Calculated properties

[rev-vdW-DF2] amorphous Si3N4 with 4.3 NH2 and 4.3 NH per nm², band of the twist of NH2 bonded to Hf and Si (one mode per cell) at the reacting site after the step N-H* + HfCl4 → N-HfCl3* + HCl, 1.2 nm² cell (remark: not checked against measurements; one small patch, and a learned potential made the glass; the product may have lower forms): surface-normal component of the infrared intensity per cell = 0.1 km/mol
[r2SCAN] SrTiO3 (strontium titanate) in Pm-3m, cubic, cleavage along the (100) plane, cubic perovskite structure, cut between atomic planes 1.95 Å apart, with Sr and O outermost on one side and Ti and O on the other (remark: in r2SCAN the structure is unstable, or nearly so, even before it's strained; on a k-mesh that may miss the band edges): theoretical E_g with the two halves rigidly pulled apart by 0.15 Å = 2.10 eV, theoretical E_g with the two halves rigidly pulled apart by 0.3 Å = 1.95 eV, theoretical E_g with the two halves rigidly pulled apart by 0.45 Å = 1.83 eV, theoretical E_g with the two halves rigidly pulled apart by 0.6 Å = 1.74 eV, theoretical E_g with the two halves rigidly pulled apart by 0.8 Å = 1.65 eV, theoretical E_g with the two halves rigidly pulled apart by 1.05 Å = 1.58 eV
[PBEsol on r2SCAN+rVV10 geometries] 8-formula-unit BaZrO3 perovskite supercell with 4 Sn substituted for Zr, one quasi-random cell, stress-free, space group P42/mmc, pseudocubic axes a ≤ b ≤ c (remark: this method missed its lab check): electronic dielectric constant along a = 4.77, high-frequency relative permittivity ε_∞ in the b direction = 4.77, ε_∞ along c = 4.78
[PW6B95-D3(BJ)//ωB97X-D3(BJ)] the gas-phase protolysis MoI4 + HCl → MoClI3 + HI (remark: the same calculation in ωB97M-V missed its lab check on activation energies; part of the path wasn't followed, so the barrier may be higher): enthalpy of activation at 298 K (triplet pathway, from separated reactants) = 42.6 kJ mol⁻¹
[r2SCAN+rVV10] β-ZrF4(100) with one added ZrF4 unit, ligand transfer F* + AlCl(CH3)2 → Cl* + AlF(CH3)2, which hands Cl to the added Zr atom (originally bonded to 6 F; already with 1 Cl in place of as many F), 1.54 nm² cell: chlorine-zirconium distance in the transition-state geometry, for the bond that forms = 2.43 angstrom, aluminum-fluorine distance in the transition-state geometry, for the bond that forms = 2.47 angstrom, interatomic Al-Cl distance in the activated complex (bond cleaved by the reaction) = 2.83 angstrom, interatomic F-Zr distance in the activated complex (bond cleaved by the reaction) = 1.93 angstrom, lower limit of the imaginary vibrational frequency at the transition state = 123 cm^-1
[PBEsol (partly with r2SCAN force constants) + T-matrix and Boltzmann transport] rutile germanium dioxide in P42/mnm, tetragonal, magnesium interstitial, charge +2, no free-carrier scattering, 1e20 defects/cm³ (remark: the same calculation in r2SCAN missed its lab check on dopants that give free carriers; the defect's scattering is probably a little low): average phonon-defect scattering rate at 1.5 THz due to force-constant changes only = 3.6 ns⁻¹, average phonon-defect scattering rate at 2 THz due to force-constant changes only = 12 ns⁻¹, average phonon-defect scattering rate at 3 THz due to force-constant changes only = 78 ns⁻¹, average phonon-defect scattering rate at 4 THz due to force-constant changes only = 200 ns⁻¹, average phonon-defect scattering rate at 6 THz due to force-constant changes only = 140 ns⁻¹, average phonon-defect scattering rate at 8 THz due to force-constant changes only = 120 ns⁻¹
[HSE06] bixbyite indium oxide, oxygen-site arsenic, net spin 1 μB at charge +4 and 0 μB at charge +3 (remark: it has rearranged away from the named sites; one charge is never the lowest (negative U); the host also self-traps holes; such barriers missed their lab check, and real ones can be far lower): classical barrier to hole trapping by the defect in charge state +3, from configuration-coordinate curves = 0.08 eV, Marcus barrier for hole capture in charge state +3 = 0.06 eV
[HSE06 ΔSCF on r2SCAN+rVV10 geometries] (2×1)-reconstructed Si0.5Ge0.5(100) with each dimer atom capped by a single H, Zn atom (in C2H5Zn; bonded to C, and to Si of the surface) of the adsorbed product of the step Si-H* + ZnEt2 → Si-ZnEt* + C2H6, coverage 0.82 per nm² (remark: not checked against measurements; one random arrangement of the alloy; the product may have lower forms): Zn 2p3/2 core-level shift vs. Zn bonded to 2 C in gas-phase diethylzinc = -1.30 eV
[r2SCAN] beta-gallium oxide, gallium-site lithium neighboring gallium-site iron, in its lowest form at each charge (remark: the supercell may bias an open shell's anisotropy; not checked against measurements): lowest principal elastic dipole moment at charge -1 and E_F = E_v (positive sign: defect expands the lattice) = -2.8 eV, elastic dipole tensor, middle principal component, q = -1, E_F at VBM, positive if the defect expands the lattice = 1.0 eV, P_max(q = -1, E_F = E_VBM), largest eigenvalue of the elastic dipole tensor (positive = expansion) = 2.0 eV
[a mean-field microkinetic model on optB88-vdW//rev-vdW-DF2 (worse than guessing on published processes)] thermal (plasma-free) ALD of Ru on Ru(0001), Ru(Me-amd)2(CO)2 + HCOOH chemistry, doses: 10 Pa for 2 s then 100 Pa for 10 s, with 5 s purges, Me-amd: N,N'-dimethylacetamidinate (remark: this model missed its lab check; the precursor already loosens a ligand as it lands; the model has no sink for the precursor's carbon, so any that stays limits growth; self-limited growth, with solid C favoured): net per-cycle Ru growth at 300 °C = 2.1 atoms/nm²
[HSE06 ΔSCF on r2SCAN geometries] amorphous phase of In-Ga-Zn-O with 1:1:4 cation stoichiometry, Zn atom (with a share of the trapped electrons; neighbours O at 2.03, 2.03 and 2.10 Å; nearest metal Ga at 2.49 Å; 1.74 Å from the defect) at an O vacancy holding one H (charge -1; as H on metal; the missing O was bonded to 1 Ga and 2 Zn; nearest metals Ga at 1.6 Å, Zn at 1.7 Å, Zn at 2.3 Å, Zn at 3.1 Å and Zn at 3.2 Å) (remark: not checked against measurements; a learned potential made the glass; metals trap two of the electrons, and in HSE06 such forms are almost never as stable as charge +1; without the cell's charged background, about 0.2 eV higher per unit of positive charge): XPS chemical shift ΔE_b of the Zn 2p level relative to its mean in the defect-free film = -0.05 eV
[r2SCAN] monoclinic zirconia in P21/c, monoclinic, zirconium-site germanium neighboring zirconium-site aluminum, charge -3, atom: O with 1 Al at 1.90 Å, 1 Ge at 2.01 Å and 1 Zr at 2.09 Å, 1.9 Å from the defect: ground-state q_Bader(O) = -1.42 e, shift in the QTAIM atomic charge of O from its value in the defect-free crystal = -0.12 e